Calculated properties

ordered CdSe₀.₅Te₀.₅ (R3m, No. 160)
functional: PBE0@PBE
computed largest energy gap near the Fermi level: 1.725 eV
computed E_LUMO − E_HOMO: 1.725 eV

CsCl-type caesium bromide (Pm-3m, No. 221)
functional: HSE06
computed largest energy gap near the Fermi level: 5.837 eV
computed E_LUMO − E_HOMO: 5.837 eV
measured: band gap = 7.3 eV